Q: What does DFT (r2SCAN) give for L12 Cu3Au in Pm-3m (at 300 K)?
A: The phonon frequency at which cumulative κ_lat reaches 50% of the total is 57 cm^-1 and the phonon frequency at which cumulative κ_lat reaches 90% of the total is 132 cm^-1.

Task: estimate the r2SCAN+rVV10 result for K6Na3AlSb4 in P63/mmc.
Answer: K phonon band center 102 cm^-1, Na phonon band center 131 cm^-1, Al phonon band center 259 cm^-1 and Sb phonon band center 82 cm^-1

Q: What does r2SCAN+rVV10 give for fibrous red phosphorus (P) (at 300 kelvin)?
A: The cubic anharmonic force as a percentage of the harmonic force at classical thermal displacements is 14, the four-phonon percentage of the total scattering rate of heat-carrying phonons is 12 and the percent of lattice heat conduction due to interband phonon tunneling is 3.

Task: estimate the r2SCAN+rVV10 result for orthorhombic PbCl2.
Answer: minimum lead–chlorine bond distance d_min 2.86 angstrom

Task: estimate the HSE06 + SOC result for holes in Ca1 O3 Se1 in P21/c.
Answer: maximum PF/τ at 300 K 17 ×10¹⁰ W/(m K² s), maximum PF/τ at 600 K 27 ×10¹⁰ W/(m K² s) and maximum PF/τ at 900 K 28 ×10¹⁰ W/(m K² s)

Task: estimate the r2SCAN+U and HSE06 result for Cr1 La2 O7 Sb1 in Imma.
Answer: ν of the strongest IR band 375 cm^-1, intensity of the strongest infrared line 2153 km/mol, infrared intensity sum 9508 km/mol and highest infrared-active longitudinal optical mode frequency 700 cm^-1

Task: estimate the DFT (r2SCAN) result for LiInSi2O6 clinopyroxene.
Answer: average self-force constant of Li 58 N/m, average self-force constant of In 299 N/m, average self-force constant of Si 733 N/m and average self-force constant of O 330 N/m

Q: What does DFT (r2SCAN) give for MgTiIrAl in F-43m?
A: The second-order elastic constant C11 is 216 GPa, the second-order elastic constant C12 is 133 GPa and the second-order elastic constant C44 is 125 GPa.

Q: What does r2SCAN + SOC give for Li2 Mg1 Si1 in P-43m (remark: The undoped crystal's own electrons and holes change the coefficient by 10 μV/K or more up to 10¹⁹ per cm³ at 600 K and up to 10²⁰ at 900 K, and the second set's often at heavier doping and lower temperature too. Those values hang on the gap, and on giving electrons and holes the same relaxation time. r2SCAN usually makes a gap too narrow. HSE06 gives these bands a gap of 0.49 eV)?
A: The undoped thermopower S at 300 K with relaxation time inversely proportional to the DOS is -42 μV K⁻¹, the undoped thermopower S at 600 K with relaxation time inversely proportional to the DOS is -77 μV K⁻¹ and the undoped thermopower S at 900 K with relaxation time inversely proportional to the DOS is -61 μV K⁻¹.

Task: estimate the DFT (r2SCAN) result for La6 O12 W1 in R-3.
Answer: ν of the strongest IR band 276 cm^-1, intensity of the strongest infrared line 5740 km/mol, infrared intensity sum 21575 km/mol and highest infrared-active longitudinal optical mode frequency 635 cm^-1

Task: estimate the HSE06 + SOC result for electrons in O3 Pb1 Zr1 in Pba2.
Answer: thermoelectric power at 900 K and a carrier density of 1e+18 cm⁻³ -618 μV K⁻¹, thermoelectric power at 900 K and a carrier density of 1e+19 cm⁻³ -421 μV K⁻¹, thermoelectric power at 900 K and a carrier density of 1e+20 cm⁻³ -229 μV K⁻¹ and thermoelectric power at 900 K and a carrier density of 1e+21 cm⁻³ -74 μV K⁻¹

Q: What does DFT (r2SCAN) give for Ag1 Hf1 S4 Sc1 in Imma (at 600 kelvin)?
A: The median free path of the heat carriers is 21 nm, the κ-weighted median phonon speed is 2.0 km s⁻¹ and the median phonon scattering time for heat-carrying modes is 9.2 ps.

Q: What does r2SCAN+rVV10 give for CdI2-type MgI2 in P-3m1 (at 300 K)?
A: The lattice thermal conductivity along the a axis within a single 100 nm grain is 3.0 W m⁻¹ K⁻¹, the single-grain lattice thermal conductivity κl (b axis, 100 nm grain) is 3.0 W m⁻¹ K⁻¹ and the κL along c in a single 100 nm grain is 0.46 W m⁻¹ K⁻¹.

Task: estimate the DFT (r2SCAN) result for pyrite-type GeN2 (at 300 kelvin).
Answer: κL 77 W m⁻¹ K⁻¹, lattice thermal conductivity without isotope scattering 86 W m⁻¹ K⁻¹, κL at 100 nm grain size 24 W m⁻¹ K⁻¹, phononic thermal diffusivity 27 mm²/s, ρc_v 2.90 MJ/(m³ K) and heat-capacity-weighted anharmonic linewidth-to-frequency ratio in percent 0.49

Q: What does DFT (r2SCAN) give for Bi2 Ca1 O6 in P42/mnm (at 300 kelvin)?
A: The phonon frequency at which cumulative κ_lat reaches 50% of the total is 55 cm^-1 and the phonon frequency at which cumulative κ_lat reaches 90% of the total is 137 cm^-1.

Q: What does hybrid DFT (HSE06) give for Mn1 O2 Zn1 in Pna21?
A: The high-frequency dielectric constant is 3.84, the optical index n is 1.96, the birefringence δ is 0.016, the reflectivity below the band gap is 0.105 and the αe is 5.84 Å³ per formula unit.